Computed values

* rutile GeO2 in P42/mnm, tetragonal, Si_Ge-V_Ge complex, charge -3, spin 1/2, about C1 symmetry, nucleus: Ge with 6 O at 1.86 to 1.91 Å, 4.37 Å from the atom with the most spin: r2SCAN on HSE06 geometries ⁷³Ge quadrupolar coupling constant 16.0 MHz, net spin within the atom's Voronoi cell 0.000 electrons
* C on O's site with added H near the interface of amorphous SiO2 on amorphous InGaZnO4, 2.5 Å into the amorphous InGaZnO4 from interface 2: hybrid DFT (HSE06) (remark: one site in one model; a metastable level; the glass itself may hold the carrier; includes a wider rearrangement of the stack; an unsure charge correction; its depth differs with its charge; this method missed its lab check) (+2/+1) charge transition level above the a-InGaZnO4 VBM 2.20 eV
* polar orthorhombic (Pca21) Hf0.5Zr0.5O2 with Be on 3.12% of the cation sites and compensating vacancies on 1.56% of the O sites, (111) film at 0% biaxial strain, one quasi-random Zr16Hf15BeO63 cell, uniform polarization reversal through the tetragonal structure: r2SCAN+rVV10 (remark: not checked against measurements; the tetragonal structure is distorted) ferroelectric switching energy barrier 43.6 meV per formula unit, energy of the switched state relative to the initial state, with the dopant sites unchanged 17.4 meV per formula unit, Ps along c (ΔP/2) 46.8 μC/cm2, spontaneous polarisation normal to the film surface, Ps,⊥ 27.3 μC/cm2
* hydroxylated monoclinic ZrO2(001), with 7.5 bridging OH per nm², reaction O-Ti(OiPr)3* + H2O → O-Ti(OH)(OiPr)2* + iPrOH (co-reactant's ligand exchange; following O-H* + Ti(OiPr)4 → O-Ti(OiPr)3* + iPrOH; the grafted Ti is bonded to two O and one OH of the surface), 1.07 nm² cell: RPBE//r2SCAN+rVV10 (remark: not checked against measurements) E_ads before reaction (negative = bound) -0.32 eV, energy of reaction ΔEr (reactants and products both separated) -0.16 eV, reaction energy from isolated reactants to adsorbed products (before desorption) 0.14 eV, ΔE_des (gaseous product) -0.30 eV